Simulation summary

With r2SCAN+rVV10, we obtain for the (0001) BiGaTeO6 surface [P-31c, No. 163] an ionization energy of 5.45 eV.
Calculations on the (001) facet of Ba3Sn2O7 (barium tin oxide) [I4/mmm, No. 139] with r2SCAN yield an ionization energy of 3.89 eV.
With r2SCAN+rVV10, we obtain for the (001) CuGa2AsTe2 surface [I-4m2, No. 119] an ionization energy of 4.68 eV.
With r2SCAN, we obtain for the (101) surface of Ga24Ge5SiO48 [P2/m] an ionization energy of 8.19 eV.
Calculations on the (0001) surface of TmBiTe3 [R-3m] with r2SCAN+U+rVV10 (remark: 4f levels left out) yield an ionization energy of 6.35 eV.
With r2SCAN+rVV10, we obtain for the (111) facet of kieserite (MgSO4·H2O) an ionization energy of 7.25 eV.
With r2SCAN+rVV10, we obtain for the (102) barium copper sulfur fluoride surface [P4/nmm, No. 129] an ionization energy of 3.10 eV.
Calculations on the (001) facet of RbSn3As3 (rubidium tin arsenide) [Pnma, No. 62] with r2SCAN+rVV10 yield an ionization energy of 3.15 eV.